BaMgTe2 (P21/c) by r2SCAN+rVV10 => ρ_calc 4.71 g/cm3, E_coh per atom 3.79 eV per atom
Ca2Y2BeN4 (C2/m) by r2SCAN meta-GGA => volume 14.7 Å3/atom